Calculated properties

crystal & functional & remark & theoretical insulator gap [eV] \\
\hline
GaN/a-Sc0.8Pr0.2O1.5 interface & dielectric-dependent PBE0 & a learned potential made the glass; 4f levels left out & 5.709 \\
amorphous Nb0.8Ti0.2O2.4 on monolayer WS2 & dielectric-dependent PBE0 & a learned potential made the glass; this method failed its lab check & 5.295 \\
amorphous Ti0.6Zr0.4O2 on monolayer MoTe2 & dielectric-dependent PBE0 & a learned potential made the glass; this method failed its lab check & 4.968 \\
GaN/a-Ta0.9Ti0.1O2.45 interface & dielectric-dependent PBE0 & a learned potential made the glass & 5.479 \\
amorphous Ge0.7Hf0.3O2 on 4H-SiC & dielectric-dependent PBE0 & a learned potential made the glass & 6.584 \\
ML MoS2/a-Y0.6Hf0.4O1.7 interface & dielectric-dependent PBE0 & a learned potential made the glass; this method failed its lab check & 5.996 \\
amorphous Y0.9Ti0.1O0.94N0.4 on monolayer WSe2 & dielectric-dependent PBE0 & a learned potential made the glass; this method failed its lab check & 4.032 \\
GaN/a-Al0.6P0.4O1.38N0.35 interface & dielectric-dependent PBE0 & a learned potential made the glass & 7.366 \\